DFT results

- Sr2OI2 [Ibam], gap: HSE06: the Bethe-Salpeter equation (on r²SCAN's bands) binding energy of the lowest singlet exciton by the Bethe-Salpeter equation 0.543 eV, height of the lowest singlet exciton above the lowest triplet 44.1 meV
- BeCrN2 [R3m]: r2SCAN meta-GGA density 4.88 g/cm³, energy above competing phases 168 meV/atom, cohesive energy 4.99 eV/atom
- Ba2CrB2O6 [C2/m]: r²SCAN+U energy of formation -2.86 eV/atom
- LiScS2 [Pm]: HSE06 hybrid DFT theoretical band gap 2.08 eV
- TaKN2 [I-42d]: r²SCANh volume 18.3 Å³/atom
- Al2Pt2Y [P4/nmm]: r2SCAN meta-GGA density 9.74 g/cm³, cohesive energy 5.74 eV/atom, states at Fermi level 0.57 per eV per atom
- TaLaBa2O6 [Fm-3m]: HSE06 hybrid DFT theoretical band gap 4.99 eV
- Ti2VN3 [Immm]: DFT (PBE) energy of formation -1.47 eV/atom